Simulation summary

formula	system	method	remark	result
interstitial O near the interface of HfO2/SiO2 on Si(001)	3.5 Å into the Si from interface 1, the upper (001) face of Si against SiO2, bonded to 2 Si at charge 0	HSE06 hybrid DFT	one site in one model	net spin moment (charge state 0) 0.00 μB; length of the O atom's shortest bond, to Si (charge state 0) 1.618 Å; intrinsic atomic orbital (IAO) charge of the O atom (charge state 0) -0.92 e
interstitial H near the interface between nitrided SiO2 and the polar faces of 4H-SiC	4.9 Å into the 4H-SiC from interface 1, the Si face, (0001), of 4H-SiC against nitrided SiO2, bonded to 1 C + 1 Si at charge +1, bonded to 2 Si at charge -1	HSE06 hybrid DFT	one site in one model	net spin moment (charge state +1) 0.00 μB; length of the H atom's shortest bond, to C (charge state +1) 1.103 Å; intrinsic atomic orbital (IAO) charge of the H atom (charge state +1) 0.23 e
interstitial O near the interface of SiO2 on Si(001) under 1.5% biaxial compression	6.0 Å into the amorphous SiO2 from interface 1, bonded to 2 Si at charge 0, bonded to 2 Si at charge -2	HSE06 hybrid DFT	one site in one model; the defect moves or rebonds away from this site	net spin moment (charge state 0) 0.00 μB; length of the O atom's shortest bond, to Si (charge state 0) 1.615 Å; intrinsic atomic orbital (IAO) charge of the O atom (charge state 0) -0.93 e
one Bi atom on free-standing monolayer 1T-SnS2 with two S vacancies, one in each face and as close as they can be	at its deepest site	r²SCAN+rVV10	-	net spin moment 1 μB